Computed values

[r2SCAN meta-GGA] a-InGaZnO4 cooled at a rate of 3 × 10¹² K/s, O atom (bonded to 1 In, 1 Ga and 2 Zn; 3.88 Å from the defect) at interstitial H (charge +1; as a hydroxyl; nearest metals Zn at 2.4 Å, Zn at 2.5 Å, In at 2.7 Å, Ga at 2.7 Å and Zn at 2.8 Å) (remark: such values missed their lab check; a learned potential made the glass; includes a lasting rearrangement of the glass): electric quadrupole coupling constant C_Q of the O-17 nucleus = 1.82 MHz, η_Q = 0.87
[optB88-vdW//r2SCAN+rVV10] a-SiO2 slab with 4.1 surface OH per nm², reaction O-H* + HfCp2Cl2 → O-Hf(C5H5)2Cl* + HCl (HfCp2Cl2 = dichlorobis(cyclopentadienyl)hafnium) at a full inhibitor layer of (dimethylamino)trimethylsilane (bound by SiMe3(NMe2) + H* → SiC3H9* + C2H7N; 2.8 per nm²), 1.45 nm² surface unit cell (remark: not checked against measurements; one patch of a glass that a learned potential made; the slab has a lower form): reaction energy from the separated reactants to the adsorbed products = 2.06 eV, reaction energy between isolated reactants and isolated products = 1.98 eV